{"compound": "Y6Ni2N", "space_group": "P21/c", "method": "r2SCAN", "C44 [GPa]": 36.0, "C55 [GPa]": 24.3, "C66 [GPa]": 25.1, "C15 [GPa]": -1.9, "C25 [GPa]": -1.3, "C35 [GPa]": -3.3}
{"compound": "C13H12Br2N4OZn", "space_group": "P-1", "method": "r2SCAN+rVV10", "formation energy per atom [eV/atom]": -0.16}
{"compound": "KBeGaBr4", "space_group": "P21/m", "method": "r2SCAN+rVV10", "atomic volume [Å3/atom]": 28.7}
{"compound": "C4H18B10N2", "space_group": "C2/c", "method": "r2SCAN+rVV10", "NN C–H separation [angstrom]": 1.09, "NN C–N separation [angstrom]": 1.15, "NN H–B separation [angstrom]": 1.19}
{"compound": "C21H15BrO", "space_group": "Cc", "method": "r2SCAN+rVV10", "hole effective mass mh* at 9° from [001] [m_e]": 40, "mh* (9° from a*) [m_e]": 50}
{"compound": "TaMoB2", "space_group": "Amm2", "method": "r2SCAN", "theoretical band gap with SOC [eV]": 0.00}
{"compound": "YPdCu2Ga4", "space_group": "R-3m", "method": "r2SCAN", "colour parameter L*": 78, "a*": -1, "yellowness (b*)": 1, "CIELAB chroma C*": 1}
{"compound": "CuAu2GeSe4", "space_group": "I-4", "method": "r2SCAN", "NN Cu–Se separation [angstrom]": 2.38, "NN Ge–Se separation [angstrom]": 2.42, "NN Au–Se separation [angstrom]": 2.57}